MS2 predicts that beta-Ge3N4 (space group P63/m) has a mean electron mass of 0.23 electron masses.

WC gives ordered InGa0.5Al0.5O3 (space group R3) a mean electron mass of 0.20 electron masses.

PBE gives Zr2LaNaO6 (space group Cm) (remark: doubtful) a mean electron mass of 0.97 electron masses.

PBEsol predicts that Au6Cs4S5 (space group P31m) has a mean electron mass of 0.67 electron masses.

rSCAN gives YCl3 (space group P63/m) (at 3 GPa) a mean electron mass of 1.00 electron masses.

PBEsol gives Al2O3 (space group R3m) (+2.4% uniaxial strain along [0001]) a mean electron mass of 0.36 electron masses.

TPSS predicts that Ge5Se2Te3 (space group R-3m) (remark: doubtful) has a mean electron mass of 0.10 electron masses.

PBE gives ZrTiO4 (space group Pc) (+1.5% uniaxial strain along [100]) (remark: doubtful) a mean electron mass of 2.26 electron masses.

mBJ predicts that β-quartz GeO2 (space group P6222) has a mean electron mass of 0.48 electron masses.

revTPSS gives ordered Mg0.75Hg0.25Se0.25Te0.75 (space group R3m) a mean electron mass of 0.12 electron masses.

PBEsol predicts that ZrCs2Br3I3 (space group R3m) (+1% biaxial strain in the (0001) plane) (remark: doubtful) has a mean electron mass of 1.28 electron masses.

revPBE+D3(BJ) predicts that GeF2 (space group Pnma) (+1.5% biaxial strain in the (001) plane) has a mean electron mass of 1.07 electron masses.

PBE predicts that rocksalt MgS has a mean electron mass of 0.35 electron masses.

PBE gives ordered OsGe0.25Si0.75 (space group R3) (+3% biaxial strain in the (11-20) plane) (remark: doubtful: the gap is so narrow that the bands may be inverted) a mean electron mass of 1.24 electron masses.

PBE predicts that Mg3HgTe4 (space group R3m) has a mean electron mass of 0.09 electron masses.

mBJ predicts that ordered YSc0.5Ga0.5N2 (space group R-3m) (-3% uniaxial strain along [1-100]) (remark: doubtful) has a mean electron mass of 0.46 electron masses.

PBE predicts that PbS2O5 (space group P21/c) (+2% biaxial strain in the (001) plane) (remark: doubtful) has a mean electron mass of 1.61 electron masses.

PBE gives Al3Sb2Bi (space group I-4m2) a mean electron mass of 0.04 electron masses.

PBE predicts that CuAu-ordered Ga0.5Al0.5As (space group P-4m2) (-1% biaxial strain in the (001) plane) has a mean electron mass of 0.07 electron masses.

LDA predicts that Sn2LaNaO6 (space group Fm-3m) (at 7.5 GPa) has a mean electron mass of 0.26 electron masses.

PBEsol gives Zn5MgS4Te2 (space group P3m1) (+3% biaxial strain in the (0001) plane) a mean electron mass of 0.14 electron masses.

GFN1-xTB (tight binding) predicts that ordered Sn0.2Si0.8C (space group P3m1) (-2% uniaxial strain along [1-100]) (remark: doubtful) has a mean electron mass of 0.69 electron masses.

PBE predicts that 24R-ZnS (+3% biaxial strain in the (11-20) plane) has a mean electron mass of 0.16 electron masses. Experiment gives unstrained ZnS (hexagonal (C6v)) an electron mass of 0.28 m_e (single crystal).

PBEsol gives LiCaHGeO4 (space group P21) a mean electron mass of 0.46 electron masses.

GFN1-xTB (tight binding) gives ordered WS0.5Se1.5 (space group P3m1) (-3.6% biaxial strain in the (0001) plane) (remark: doubtful: it relaxed to a cell whose proportions differ from the given one's by over 8%) a mean electron mass of 0.43 electron masses.

PBEsol gives ordered Rb0.25Cs0.75Br0.25I0.25Cl0.5 (space group P4/mmm) a mean electron mass of 0.39 electron masses.

AM05 gives LaTeCl (space group P4/nmm) (-3.6% uniaxial strain along [110], other dimensions held) a mean electron mass of 0.38 electron masses.

PBE predicts that GeScInS4 (space group R3m) (remark: doubtful: the gap is so narrow that the bands may be inverted) has a mean electron mass of 4.59 electron masses.

optB88-vdW predicts that cubic CsGeCl3 has a mean electron mass of 0.19 electron masses.

PBEsol gives TaLaBa2O6 (space group C2/m) (+2% biaxial strain in the (001) plane, other dimensions held) (remark: doubtful) a mean electron mass of 0.76 electron masses.

PBEsol gives HgPbSSe (space group P3m1) a mean electron mass of 0.21 electron masses.

PBE gives ordered PbZr0.5Ti0.5O3 (space group P21/c) (remark: doubtful) a mean electron mass of 0.71 electron masses.